Compound  Space group  Method  Density ρ [g cm⁻³]  Energy above the convex hull of competing phases [meV atom⁻¹]  Cohesive energy E_c [eV/atom]  DOS at the Fermi level [per eV per atom]
MgRu  C2  r2SCAN  6.50  60  4.06  0.50